Calculated properties

When LaRu2RhB2 (space group Cmmm) is calculated with PBEsol (remark: without LO-TO splitting), the top optical phonon is 602 cm⁻¹.
When wurtzite cadmium selenide (space group P6_3mc) is calculated with r2SCAN (remark: without LO-TO splitting), the top optical phonon is 184 cm⁻¹.
We ran r2SCAN+D3(BJ) on VMoNbS6 (space group Cm) ((001) biaxial strain, ε = +1%) (remark: without LO-TO splitting) and found that its top optical phonon is 417 cm⁻¹.
When Rb2HfCl2Br4 (space group C2/m) is calculated with PBEsol (remark: without LO-TO splitting), the top optical phonon is 292 cm⁻¹.
When B2 AuMg (space group Pm-3m) ((001) biaxial strain, ε = +1.5%) is calculated with WC (remark: without LO-TO splitting), the top optical phonon is 213 cm⁻¹.
We ran PET-OMat-S (machine-learned potential) on LaMnFeSi2 (space group I-4m2) (remark: without LO-TO splitting) and found that its top optical phonon is 388 cm⁻¹.
We ran r2SCAN on B19 MoRh (space group Pmma) (remark: without LO-TO splitting) and found that its top optical phonon is 218 cm⁻¹.
We ran PBEsol on ScNbRh4 (space group F-43m) (remark: without LO-TO splitting) and found that its top optical phonon is 337 cm⁻¹.
When Ba2AuIn3 (space group Cm) is calculated with PBEsol (remark: without LO-TO splitting), the top optical phonon is 139 cm⁻¹.
When PbSi4C5 (space group Imm2) is calculated with PBEsol (remark: without LO-TO splitting), the top optical phonon is 867 cm⁻¹.
We ran r2SCAN on B3N2P (space group C222) (pressure: 1.5 GPa) (remark: without LO-TO splitting) and found that its top optical phonon is 1125 cm⁻¹.
We ran r2SCAN on CsRbSrSe2O8 (space group R3m) (remark: without LO-TO splitting) and found that its top optical phonon is 910 cm⁻¹.
When dihafnium sulfide (space group P6_3/mmc) ((0001) biaxial strain, ε = +1.5%) is calculated with MACE-MPA-0 (machine-learned potential) (remark: without LO-TO splitting), the top optical phonon is 277 cm⁻¹.
When Ti2PtAuIn2 (space group P-6m2) is calculated with PBEsol (remark: without LO-TO splitting), the top optical phonon is 226 cm⁻¹.
We ran r2SCAN on Sc3Bi2AgSe8 (space group R3m) (remark: without LO-TO splitting) and found that its top optical phonon is 284 cm⁻¹.
When MgScRuCu (space group F-43m) is calculated with PBEsol (remark: without LO-TO splitting), the top optical phonon is 301 cm⁻¹.
When BaLaS2F (space group P4/nmm) ((100) biaxial strain, ε = +0.5%) is calculated with PBEsol (remark: without LO-TO splitting), the top optical phonon is 363 cm⁻¹.
When CsLaTe2 (space group R-3m) is calculated with optB88-vdW (remark: without LO-TO splitting), the top optical phonon is 141 cm⁻¹.
When YLaAl4 (space group F-43m) is calculated with r2SCAN (remark: without LO-TO splitting), the top optical phonon is 354 cm⁻¹.
We ran rVV10 on Ta2NbIr (space group Fm-3m) (remark: without LO-TO splitting) and found that its top optical phonon is 232 cm⁻¹.
We ran PET-OMat-S (machine-learned potential) on VNi5 (space group C2/m) (+1% [001] uniaxial strain) (remark: without LO-TO splitting) and found that its top optical phonon is 273 cm⁻¹.
We ran PET-MAD-S 1.6 (machine-learned potential) on LiNaGeF6 (space group P312) (remark: without LO-TO splitting) and found that its top optical phonon is 603 cm⁻¹.
When In7P2As3Sb2 (space group R3m) (uniaxial strain ∥ [1-100]: -2.25%, transverse dimensions constant) is calculated with PET-OMat-S (machine-learned potential) (remark: without LO-TO splitting), the top optical phonon is 298 cm⁻¹.
When ScAs3Se6 (space group R3m) is calculated with LDA (remark: without LO-TO splitting), the top optical phonon is 297 cm⁻¹.